DFT results

crystal	case	functional	remark	result
substitutional C on Si sites at the (101) twin boundary of MnP-type NiSi	most favorable segregation site, 1 solute per 1.01 nm²	r2SCAN	-	shortest C-Ni distance from the solute 1.99 Å; shortest C-Si distance from the solute 2.02 Å; Bader charge of the C solute -1.52 e; Voronoi volume of the C solute 9.0 Å³
interstitial C segregated to the NiAl(110)/α-quartz SiO2(0001) interface with O termination of the SiO2	most favorable segregation site, 1 solute per 1.74 nm², supercell with 15:8 surface cells, rotation angle 30°, in-plane strains in SiO2 of 2.9% and 0.8%	r2SCAN	an idealized interface, with no sites tried inside the SiO2; the partner has distorted	shortest C-Ni distance from the solute 1.80 Å; shortest C-Al distance from the solute 2.02 Å; Bader charge of the C solute -1.57 e; Voronoi volume of the C solute 7.9 Å³